Calculated properties

DFT (r2SCAN) predicts that V3IrO8 [C2/m, monoclinic] has a net magnetic moment μ of 0.17 μB per atom.

DFT (r2SCAN) predicts that AlNiCoPt [P4mm, tetragonal] (fixed TiCoNiAl cell) has a net magnetic moment μ of 0.49 μB per atom.